First-principles data

Cd3 Hg1 S4 in Amm2, #38, biaxial ε∥ = +1.5%, (010) plane | Stillinger-Weber (force field) | strain energy: 5.310 meV atom⁻¹ | half-trace of the in-plane stress tensor (compression negative): 2.002 GPa
Mo1 N4 Zr4 in I4/m, #87, biaxial ε∥ = +0.75%, (001) plane | PET-MAD-S 1.6 (machine-learned potential) | strain energy: 2.265 meV atom⁻¹ | half-trace of the in-plane stress tensor (compression negative): 3.722 GPa
Ca1 O12 Sr3 in C2, #5, shear strain of +3.6% between the [010] and [001] directions | SevenNet-l3i5 (machine-learned potential) (remark: doubtful: it relaxed to a cell whose proportions differ from the given one's by over 8%) | strain energy: 1.307 meV atom⁻¹ | shear stress τ: 0.799 GPa
Ir7Pt in Fmm2, +3% uniaxial strain along [001] | PET-OMAD-S (machine-learned potential) | strain energy: 16.47 meV atom⁻¹ | uniaxial stress (+ tensile, − compressive): 11.42 GPa